{"compound": "Li2TaNbO6", "space_group": "C2", "system": "-1% biaxial strain in the (100) plane", "method": "PBEsol", "unit cell dimension a [Å]": 5.057, "lattice constant b [Å]": 9.499, "c lattice constant [Å]": 4.994, "ρ_calc [g/cm^3]": 5.452, "mean NN distance [Å]": 1.982, "smallest first-neighbour distance of tantalum [Å]": 1.961}
{"compound": "Sn2GeTe3", "space_group": "P-3m1", "method": "PBEsol", "unit cell dimension a [Å]": 4.323, "c lattice constant [Å]": 10.85, "ρ_calc [g/cm^3]": 6.554, "mean NN distance [Å]": 3.057, "smallest first-neighbour distance of germanium [Å]": 2.982, "longest Ge bond length in the first coordination shell [Å]": 2.982}